| crystal | space group | case | theory | ΔH_f [eV per atom] | experiment |
|---|---|---|---|---|---|
| trigonal NaLaAu2Si2 | P-3m1, no. 164 | - | PBE | -0.50 | - |
| hexagonal ThNiSi | P63/mmc, no. 194 | non-spin-polarized | r2SCAN | -0.81 | - |
| monoclinic LuB3O6 | P21, no. 4 | - | PBE | -2.65 | - |
| Mg2SbN3 | P42/mnm | - | r2SCANh | -0.49 | - |
| hexagonal YSc | P-6m2, no. 187 | - | PBE | 0.05 | - |
| triclinic CuZnGa4S8 | P1, no. 1 | - | r2SCAN | -0.75 | - |
| monoclinic K2MnI6 | P21/c, no. 14 | - | r2SCAN+rVV10 | -0.99 | - |
| Fe2SiO4 spinel | - | - | r2SCAN+U | -2.19 | formation enthalpy = -1471.5 kJ/mol (γ, spinel, 298 K, evaluated from phase equilibrium and calorimetric data) |
| cubic Ba2LuRuO6 | Fm-3m, no. 225 | - | PBE | -2.46 | - |
| Na2CdTe | Fm-3m | - | r2SCAN+rVV10 | -0.58 | - |
| trigonal Y2Se3 | P-3m1, no. 164 | - | r2SCAN+rVV10 | -2.11 | - |
| orthorhombic CoFe2S4 | Pban, no. 50 | - | r2SCAN | -0.47 | - |
| monoclinic K2MnAuF8 | C2/m, no. 12 | - | r2SCAN+U+rVV10 | -2.39 | - |
| NbVF6 | Fm-3m | - | r2SCAN | -3.19 | - |
| NaNbCl6 | P21 | - | r2SCAN+rVV10 | -1.73 | - |
| Li2C | C2/m | - | r2SCAN | 0.06 | - |
| monoclinic BiAs2Te3I3 | C2/m, no. 12 | - | r2SCAN+rVV10 | -0.16 | - |
| monoclinic SbO2H5Cl6 | C2/c, no. 15 | - | r2SCAN+D4 | -0.98 | - |
| hexagonal ThRhGe | P-6m2, no. 187 | - | r2SCAN | -0.97 | - |
| trigonal CrI2 | P-31m, no. 162 | - | r2SCAN+rVV10 | -0.53 | CrI2 (phase not stated): formation enthalpy = -156.9 kJ/mol, or -0.5421 eV/atom (298 K) |
| tetragonal CaMn4O5 | I4/m, no. 87 | - | r2SCAN+U | -2.22 | - |
| tetragonal Ti2NbCu | P4/mmm, no. 123 | - | PBE | -0.03 | - |
| orthorhombic Ag5Fe3Al2S10 | C222, no. 21 | - | r2SCAN | -0.61 | - |
| ZrFeB | P4/nmm | - | PBE | -0.50 | - |